1. MgPbSnTe₃ (magnesium lead tin telluride) (P3m1), uniaxial strain ∥ [0001]: +3%: r2SCANh theoretical lowest direct band-gap energy E_dir 1.230 eV